First-principles data

compound, space group, case, functional, average distance to 2 neighbouring N atoms from the defect C whose closest N is nearer [angstrom], carbon–nitrogen distance for the 3rd shortest bond at the defect [angstrom]
beta-silicon nitride, P63/m, "C on the N site paired with C on the Si site, q = +2, point group C1, approximately Cs", PBEsol at r2SCAN's lattice, 1.371, 1.434